Calculated properties

formula; space group; system; method; remark; result
Pt2GeSi; -; (100)-oriented film, ≈7-Å-thick layer with the outermost Ge substituted by Sn, indices in the ordered crystal's lattice basis; PBEsol; -; "nearest-neighbor distance averaged over all atoms 2.429 angstrom; z_max − z_min of the atomic positions 6.376 angstrom; nearest-neighbour distance from a substitution site to the rest of the slab 2.708 angstrom"
tellurium-I; -; -; PBEsol; doubtful; "nearest-neighbor distance averaged over all atoms 2.904 angstrom; closest atom–atom distance 2.904 angstrom"
rock-salt RbF; Fm-3m; (001) surface, 8.4 Å film; PBEsol; -; "nearest-neighbor distance averaged over all atoms 2.778 angstrom; height difference between the highest and lowest nuclei in the film 5.594 angstrom; closest atom–atom distance 2.759 angstrom"
Ru2FeSn; Fm-3m; (110) surface, 6.5 Å film; PBEsol; -; "nearest-neighbor distance averaged over all atoms 2.581 angstrom; height difference between the highest and lowest nuclei in the film 4.911 angstrom; closest atom–atom distance 2.538 angstrom"
Co2GeS2Se (001) surface; P21; 16.6 Å thin film; PBEsol; -; "nearest-neighbor distance averaged over all atoms 2.222 angstrom; height difference between the highest and lowest nuclei in the film 15.32 angstrom; closest atom–atom distance 2.088 angstrom"
tetragonal diplatinum silicide (100) surface; -; 3.9 Å thin film; PBEsol; -; "nearest-neighbor distance averaged over all atoms 2.409 angstrom; height difference between the highest and lowest nuclei in the film 1.946 angstrom; closest atom–atom distance 2.409 angstrom"
ZrTi3; P63/mmc; (0001) surface, 7.0 Å film; PBEsol; -; "nearest-neighbor distance averaged over all atoms 2.823 angstrom; height difference between the highest and lowest nuclei in the film 4.594 angstrom; closest atom–atom distance 2.796 angstrom"
MoSeS; P-3m1; sheet, 1 layer; PBE+D3(BJ); -; "nearest-neighbor distance averaged over all atoms 2.447 angstrom; z_max − z_min of the atomic positions 3.245 angstrom; lattice constant a 3.216 angstrom"
NbMo (010) surface; Cmmm; 13.6 Å thin film; PBEsol; -; "nearest-neighbor distance averaged over all atoms 2.721 angstrom; height difference between the highest and lowest nuclei in the film 11.38 angstrom; closest atom–atom distance 2.659 angstrom"
Ti2V2CN (100) surface; C2/m; 10.2 Å thin film; PBEsol; -; "nearest-neighbor distance averaged over all atoms 1.987 angstrom; height difference between the highest and lowest nuclei in the film 9.549 angstrom; closest atom–atom distance 1.912 angstrom"
Sn2SSe (11-20) surface; R-3m; 6.3 Å thin film; PBE; -; "nearest-neighbor distance averaged over all atoms 2.809 angstrom; height difference between the highest and lowest nuclei in the film 4.053 angstrom; closest atom–atom distance 2.701 angstrom"
epsilon-Cu3Sn (100) surface; Pmmn; 4.2 Å thin film; LDA; -; "nearest-neighbor distance averaged over all atoms 2.549 angstrom; height difference between the highest and lowest nuclei in the film 2.613 angstrom; closest atom–atom distance 2.482 angstrom"